DFT results

Re2SSe2Te (P-1) was studied in HSE06+D3, where its theoretical band gap equals 1.40 eV.
The (101) surface of Y2ScIn2 (P4/mbm) (7.6 Å film) was studied in PBEsol, where its theoretical band gap equals 0.00 eV.
L12 SnPt3 was studied in r2SCAN-L, where its theoretical band gap equals 0.00 eV.
Within HSE03+SOC, the (100) surface of La5PAs4 (Immm) (8.6 Å film) (remark: doubtful) is found to have a theoretical band gap of 0.28 eV.
Within HSE06, Mo3CAs (Cmcm) is found to have a theoretical band gap of 0.00 eV.
Within r2SCAN, a (100)-oriented RhV surface (Cmmm) (17.3 Å film) is found to have a theoretical band gap of 0.00 eV.
Within HSE06, Sr2Bi2NiTe2O12 (R-3) is found to have a theoretical band gap of 4.29 eV.
Within LDA, a (110)-oriented CaLi2Ge surface (Fm-3m) (6.9 Å film) is found to have a theoretical band gap of 0.00 eV.
Within HSE06, the (100) surface of AuAg8 (I4/mmm) (12.9 Å film) is found to have a theoretical band gap of 0.00 eV.
a (110)-oriented SnGe2Si2 surface (C2/m) (8.0 Å film, hydrogen-capped) was studied in HSE06, where its theoretical band gap equals 2.14 eV.
a (010)-oriented SnGe2Se2Te surface (Cmc21) (9.1 Å film) was studied in vdW-DF2, where its theoretical band gap equals 0.79 eV.
Within HSE06, the (110) surface of InSnI3 (C2/m) (8.6 Å film) is found to have a theoretical band gap of 2.73 eV.
Within PBEsol, Ni4FeHf (R3m) is found to have a theoretical band gap of 0.00 eV.
beta-SrHN was studied in SG4, where its theoretical band gap equals 1.87 eV.
a (010)-oriented MgBaO2 surface (Pnma) (6.9 Å film) was studied in HSE06 (remark: doubtful: the cells may differ in a second way, such as a distortion that only some of them made, so their differences needn't come from the stated change), where its theoretical band gap equals 3.30 eV.
AgPdV2 (C2/m) was studied in HSE06, where its theoretical band gap equals 0.00 eV.
a (10-10)-oriented ZnCuRh2Sc4 surface (R-3m) (6.6 Å film) was studied in HSE06, where its theoretical band gap equals 0.00 eV.
a (11-20)-oriented Hf4SbAs2P surface (P-6m2) (9.4 Å film) was studied in HSE06, where its theoretical band gap equals 0.00 eV.
a (110)-oriented CdCN2 surface (I-42d) (3.4 Å film) was studied in WC, where its theoretical band gap equals 2.75 eV.
Within r2SCAN, a (010)-oriented CaO2 surface (Pna21) (7.2 Å film) is found to have a theoretical band gap of 3.14 eV.
Within PBEsol, Ga5NiIr6 (Immm) is found to have a theoretical band gap of 0.00 eV.
a (010)-oriented RhZrAs surface (Pnma) (7.8 Å film) was studied in HSE06, where its theoretical band gap equals 0.00 eV.
Within HSE06, InAl2Co3Ir3Hf3 (Imm2) is found to have a theoretical band gap of 0.00 eV.
Within HSE06, Ga5NiSc6 (Cmmm) is found to have a theoretical band gap of 0.00 eV.
Within HSE06+D3(BJ), a free-standing 2D crystal of USb2O6 (C2/m) (1 layer) is found to have a theoretical band gap of 3.79 eV.
Within HSE12, NdB3O6 (C2/c) is found to have a theoretical band gap of 6.80 eV.
Nb5Ta3 (Im-3m) was studied in SOGGA, where its theoretical band gap equals 0.00 eV.
a (110)-oriented Al4Cu3Co surface (P4/mmm) (4.1 Å film) was studied in PBEsol, where its theoretical band gap equals 0.00 eV.
a (110)-oriented Ti3HfC2N2 surface (P4mm) (6.5 Å film) was studied in HSE06, where its theoretical band gap equals 0.00 eV.
a (100)-oriented FeLaSi3 surface (I4mm) (4.1 Å film) was studied in HISS, where its theoretical band gap equals 0.00 eV.
Within HSE06, the (10-10) surface of SrNiCu2 (R-3m) (7.1 Å film) is found to have a theoretical band gap of 0.00 eV.
a (010)-oriented Hg2SeTe surface (Pmn21) (9.0 Å film) was studied in GW (G0W0@PBE), where its theoretical band gap equals 1.25 eV.